Calculations on Cu₂GaAlSe₄ [I-42m] with DFT-r2SCAN yield a theoretical density of 5.17 g/cm3, an E_hull (compound itself excluded from the hull) of 13 meV atom⁻¹ and a cohesive energy E_c of 3.69 eV atom⁻¹. With DFT-r2SCAN, we obtain for NbV₃Co₄Si₄ [P-43m] a theoretical density of 6.12 g/cm3, an E_hull (compound itself excluded from the hull) of 42 meV atom⁻¹ and a cohesive energy E_c of 5.37 eV atom⁻¹. Calculations on Ca2AgTaO6 [P21/m] with DFT-r2SCAN yield a theoretical density of 5.99 g/cm3, an E_hull (compound itself excluded from the hull) of 62 meV atom⁻¹ and a cohesive energy E_c of 5.68 eV atom⁻¹. With r2SCAN+rVV10, we obtain for BaInSbF [P4/nmm] a theoretical density of 6.11 g/cm3, an E_hull (compound itself excluded from the hull) of 92 meV atom⁻¹, a cohesive energy E_c of 4.04 eV atom⁻¹ and a total DOS at the Fermi energy of 0.22 per eV per atom. Calculations on Hf₄AsN₄Cl₂ [R-3m] with r2SCAN+rVV10 yield a theoretical density of 8.60 g/cm3, an E_hull (compound itself excluded from the hull) of 27 meV atom⁻¹, a cohesive energy E_c of 6.60 eV atom⁻¹ and a total DOS at the Fermi energy of 0.11 per eV per atom. With r2SCAN+rVV10, we obtain for CoMoTe₄ [R3m] a theoretical density of 7.58 g/cm3, an E_hull (compound itself excluded from the hull) of 41 meV atom⁻¹, a cohesive energy E_c of 3.71 eV atom⁻¹ and a total DOS at the Fermi energy of 0.26 per eV per atom. Calculations on B₂S₃ [Imm2] with DFT-r2SCAN yield a theoretical density of 2.74 g/cm3, an E_hull (compound itself excluded from the hull) of 76 meV atom⁻¹ and a cohesive energy E_c of 4.67 eV atom⁻¹. In the lab, B2S3 (amorphous, vitreous) shows a density of 1.55 g/cm³. In the lab, B2S3 (phase not stated) shows a cohesive energy of 4.4 eV per atom (heats of formation). With DFT-r2SCAN, we obtain for Pb₄Hf₃TiO₁₂ [Pm] a theoretical density of 9.55 g/cm3 and a cohesive energy E_c of 6.16 eV atom⁻¹. Calculations on Mn₁₇Fe₁₂ [I-43m] with DFT-r2SCAN yield a theoretical density of 6.99 g/cm3, an E_hull (compound itself excluded from the hull) of 112 meV atom⁻¹, a cohesive energy E_c of 3.71 eV atom⁻¹ and a total DOS at the Fermi energy of 0.57 per eV per atom. Calculations on ScAlO₃ perovskite [Pnma] with DFT-r2SCAN yield a theoretical density of 4.29 g/cm3, an E_hull (compound itself excluded from the hull) of 15 meV atom⁻¹ and a cohesive energy E_c of 6.80 eV atom⁻¹. As measured, it has a density of 4.28 g/cm³ (perovskite). Calculations on Tl₂LaAgTe₃ [Cmcm] with DFT-r2SCAN yield a theoretical density of 6.39 g/cm3, an E_hull (compound itself excluded from the hull) of 83 meV atom⁻¹ and a cohesive energy E_c of 3.34 eV atom⁻¹. Calculations on LaBeB3O7 [Pc] with DFT-r2SCAN yield a theoretical density of 4.77 g/cm3, an E_hull (compound itself excluded from the hull) of -21 meV atom⁻¹ and a cohesive energy E_c of 6.85 eV atom⁻¹.